Calculated properties

When the Y-Ni-Al compound YNi2Al3 (P6/mmm) is calculated with r2SCAN, the ħω_p is 3.90 eV, the rms Fermi velocity ⟨v_F²⟩^(1/2) is 4.91 ×10⁵ m/s, the resistivity–mean free path product (ρλ) is 17.9 ×10⁻¹⁶ Ω m², the ħω_p,min is 3.49 eV, the maximum plasma energy ħω_p is 4.62 eV and the ρλ along the most favorable axis is 14.1 ×10⁻¹⁶ Ω m².
We ran r2SCAN on Cs2MoIO4F5 (Cmc2_1) and found that its formation energy relative to the convex hull is 6 meV per atom, its E_coh is 4.02 eV atom⁻¹, its density is 4.30 g/cm3 and its spin-orbit-corrected formation energy per atom is -2.165 eV atom⁻¹.
When YMgPt4Ga2 (R-3m) is calculated with r2SCAN, the ħω_p is 5.27 eV, the rms Fermi velocity ⟨v_F²⟩^(1/2) is 6.52 ×10⁵ m/s, the resistivity–mean free path product (ρλ) is 13.2 ×10⁻¹⁶ Ω m², the ħω_p,min is 3.79 eV, the maximum plasma energy ħω_p is 5.87 eV and the ρλ along the most favorable axis is 10.5 ×10⁻¹⁶ Ω m².
When platinum aluminum silicide (Pt8Al2Si) (C2/m) is calculated with r2SCAN, the interband part of Im ε(ω) at a photon energy of 3 eV is 14 and the interband part of Im ε(ω) at a photon energy of 5 eV is 6.9.
We ran r²SCAN+U on SrNp2F11 (Ibam) and found that its magnetization is 0.23 T and its spin polarisation P(EF) is 100 %.
When calcium magnesium zinc silicide (Ca2MgZn3Si4) (P-4m2) is calculated with r2SCAN, the Ca-3d N(EF) per eV per Ca atom is 0.13, the Zn-3d N(EF) per eV per Zn atom is 0.014 and the Si-3p N(EF) per eV per Si atom is 0.32.
When the Sc-Cu-Al compound Sc5CuAl4 (P4/mmm) is calculated with r2SCAN, the zz component of the Cu electric-field-gradient tensor in its principal axis system is 0.91 ×10²¹ V/m², the ηQ(Cu) is 0.00, the modulus of the copper nuclear quadrupole coupling e²Qq/h is 4.85 MHz and the highest pure quadrupole resonance frequency of copper is 2.42 MHz.
We ran r2SCAN on potassium barium gold hydride (KBaAu3H6) (R3) and found that its density of states effective mass for electrons is 0.63 m_0, its effective conduction band density of states (300 K) is 1.2e+19 per cm³, its E_CB2 − E_CB1 is 0.55 eV, its effective mass (holes) is 4.7 m_0, its effective hole mass for density of states calculations is 6.3 m_0 and its NV (300 K) is 4e+20 per cm³.